crystal	space group	method	density of states within about 0.2 eV of the Fermi energy [states/eV per atom]
KLiHgF6	P312, trigonal	r2SCAN+SOC	1.133